Computed values

an O-vacancy defect with H and F added, near the a-HfO<sub>2</sub>/a-In<sub>2</sub>O<sub>3</sub> heterointerface (0.6 Å from interface 1 on the amorphous In<sub>2</sub>O<sub>3</sub> side) was studied in r2SCAN (remark: one site in one model; shallow levels aren't counted; its depth differs with its charge), where its stable charge across the gap of amorphous In2O3 equals 2 e.